crystal  space group  theory  remark  result
potassium niobium iodide K₂NbI₈  C2/m, No. 12  r2SCAN+rVV10  -  n(K 3p) per atom summed over filled states 6.0; DOS-weighted average of E − E_F over occupied K 3p states -14.01 eV; n(Nb 4d) per atom summed over filled states 3.9; n(I 5p) per atom summed over filled states 5.3; DOS-weighted average of E − E_F over occupied I 5p states -2.42 eV
C₉H₁₇NO₆  P2₁, No. 4  r2SCAN+rVV10  -  elastic modulus c44 5.1 GPa; elastic modulus c55 18.2 GPa; elastic modulus c66 9.2 GPa; elastic modulus c15 7.6 GPa; elastic modulus c25 -2.4 GPa; elastic modulus c35 17.8 GPa
NiPSe4  C2/m  r2SCAN+rVV10  -  volume-specific absorption cross-section σ_abs/V of a small sphere in H₂O (400–700 nm) 12 μm²/μm³; volume-specific absorption cross-section σ_abs/V of a small sphere in H₂O (700–1350 nm) 5.2 μm²/μm³
nickel gallium silicide Ni₄Ga₃Si  R3, No. 146  r2SCAN  -  volume-specific absorption cross-section σ_abs/V of a small sphere in H₂O (400–700 nm) 13 μm²/μm³; volume-specific absorption cross-section σ_abs/V of a small sphere in H₂O (700–1350 nm) 4.8 μm²/μm³
cesium cobalt rhodium sulfide Cs₂CoRhS₄  Fddd, No. 70  r2SCAN+rVV10  -  formation enthalpy -0.81 eV atom⁻¹
Ta₂VSe₂S₄  R3m, No. 160  r2SCAN+rVV10  -  volume dependence of the magnetic moment, ∂ln m/∂ln V 0.61; inverse volume compressibility 37.5 GPa
YScPdPt  F-43m  r2SCAN  -  average volume per atom 19.5 Å³ per atom
PbZr₃O₄F₆  Fm-3m, No. 225  r2SCAN shifted to the HSE06 gap  -  refractive index in the long-wavelength limit 1.96; electronic contribution to the dielectric constant 3.84; index of refraction at 589 nm 1.99; reciprocal dispersive power 41; optical absorption edge at 1 μm⁻¹ (direct transitions only) 5.00 eV; calculated energy difference ΔE (absorption onset minus band gap) 0.90 eV
tantalum niobium germanide TaNb₂Ge₆  C222, No. 21  r2SCAN  -  elastic modulus c11 293 GPa; elastic modulus c12 72.7 GPa; elastic modulus c13 75.7 GPa; elastic modulus c22 291 GPa; elastic modulus c23 75.7 GPa; elastic modulus c33 404 GPa
Ti₆Sb₂P  P-62m, No. 189  r2SCAN  metallic, and in good metals electrons carry most of the heat  B/G 2.14; longitudinal sound velocity 5.97 km s⁻¹; speed of sound (transverse waves) 3.20 km s⁻¹; average sound velocity 3.58 km s⁻¹; characteristic Debye temperature Θ 411 K; minimum lattice thermal conductivity 1.0 W m⁻¹ K⁻¹
C₄H₅ClN₂O₄  P2₁/c, No. 14  r2SCAN+rVV10  -  VB1–VB2 splitting 0.00 eV
rubidium magnesium aluminum antimonide RbMgAlSb₂  C2/m, No. 12  r2SCAN + spin-orbit coupling  -  spin splitting of the valence band 0.00 meV; α (VB spin splitting) 0.00 eV Å; conduction band spin-splitting energy 0.00 meV; spin-splitting parameter α of the conduction band 0.00 eV Å